{"compound": "Al2GaLaSb4", "space_group": "Cm", "method": "PET-MAD-S 1.6 (machine-learned potential)", "remark": "without LO-TO splitting", "ω_max(Γ) [cm-1]": 307}
{"compound": "HfO6Sr2Ti", "space_group": "Amm2", "system": "Amm2 starting geometry", "method": "SevenNet-0 (machine-learned potential)", "remark": "without LO-TO splitting", "ω_max(Γ) [cm-1]": 745}